According to SevenNet-l3i5 (machine-learned potential), TiGeSi₂C₂Sn₂ (P3m1) (remark: doubtful: the cell and its end members may not have kept one structure) has an excess enthalpy over a mechanical mixture of P3m1 GeSiCSn and P3m1 TiSiCSn of 7.961 meV per atom.